Calculated properties

Within HISS, ZnHgSeTe (Cm, No. 8) is found to have a calculated band gap of 0.62 eV. Within r2SCAN50+SOC, SnPbZn2SeTe3 (Pm, No. 6) (with the lattice vectors of SnPbCd2SeTe3) is found to have a calculated band gap of 2.53 eV. TiSnTe4 (P3m1, No. 156) (with the lattice vectors of ZrSnTe4) was studied in HSE12+SOC, where its calculated band gap equals 0.00 eV. H3OCl (R3m) was studied in HSE06+D3, where its calculated band gap equals 6.85 eV.